Calculated properties

[HSE06] MoFeSe4Cl [P4/nmm] (remark: doubtful: it includes the strain energy of another functional's geometry): E_f = -0.16 eV atom⁻¹
[LDA] C18H12N2Se2 [P-1]: calculated bandgap = 0.00 eV
[SevenNet-l3i5 (machine-learned potential)] MnNi3Al2 [P4/mmm]: lowest ω_opt(Γ) (< 0 if imaginary) = 97.67 cm^-1
[BEEF-vdW] Zn2Pb4Se5Te [P3m1]: direction-averaged hole mass mh (harmonic mean) = 0.741 m0